DFT results

Task: estimate the PET-OMat-S (machine-learned potential) result for neutral antisite In on the Sc sublattice (site 3 of 3) in ordered Sc₀.₃₇₅In₀.₁₂₅Al₀.₅N [Cm] (32-site supercell, all Δμ = 0 relative to the elemental phases).
Answer: E_f 4.90 eV

Q: What does r²SCAN give for the (1 1 0) surface of Cu₂AgY₃ [P4/mmm] (film 4.9 angstroms in thickness)?
A: The density of states N(E) averaged over approximately E_F ± 0.2 eV is 0.999 states/eV per atom.

Task: estimate the PBEsol+U result for the (112̄0) surface of PuCaO₄ [R3̄m] (film 5.8 angstroms in thickness).
Answer: ionization energy 4.97 eV

Q: What does GGA-PBEsol give for the (1 1 0) surface of SnAg₄Pd [C2/m] (film 7.6 angstroms in thickness)?
A: The electron work function is 4.50 eV.